FeCo2Se4 in C2/m
functional: PET-OMat-S (machine-learned potential)
formation energy from the elements: -0.26 eV/atom

Zr2TiN3 in P-3m1
functional: DFT (PBEsol)
formation energy from the elements: -1.93 eV/atom

In3Sn in I4/mmm
functional: revPBE
formation energy from the elements: 0.03 eV/atom

AlTaO4 in Cmc21
functional: r2SCAN meta-GGA
formation energy from the elements: -2.95 eV/atom

HfSn4S10 in C2/m
functional: PBE+D3(BJ)
formation energy from the elements: -0.76 eV/atom

Ge8S4Te3Se in Cm
functional: rev-vdW-DF2
formation energy from the elements: -0.22 eV/atom

WNbGeSi3 in Pm
functional: PET-MAD-S 1.6 (machine-learned potential)
formation energy from the elements: -0.29 eV/atom

Fe2PtPdNi8 in Pm
functional: revPBE
remark: doubtful: it includes the strain energy of another functional's geometry
formation energy from the elements: -0.06 eV/atom

NbSiC2 in R3m
functional: SevenNet-l3i5 (machine-learned potential)
formation energy from the elements: 0.06 eV/atom

CaAg4Bi2 in R-3m
functional: DFT (PBE)
formation energy from the elements: -0.19 eV/atom

SnSiO4 in C2
functional: MACE-MPA-0 (machine-learned potential)
formation energy from the elements: -2.21 eV/atom

Al3In3Ga2P2As6 in Pm
functional: RPBE+D3
remark: doubtful: it includes the strain energy of another functional's geometry
formation energy from the elements: -0.37 eV/atom